TaSn$_{2}$ (space group I4/mcm, #140), neutral vacant Ta site, 24-atom supercell | DFT (PBEsol) | density of states within about 0.4 eV of the Fermi level: 0.639 states/eV per atom